Computed values

[hybrid DFT (HSE06)] ordered In0.25Al0.75As (P-43m, #215), interstitial Co atom (Co(i)), an ordered alloy: nearest-neighbour Co–As distance, charge state +2 = 2.45 Å, nearest-neighbour Co–Al distance, charge state +1 = 2.56 Å, nearest-neighbour Co–As distance, charge state 0 = 2.37 Å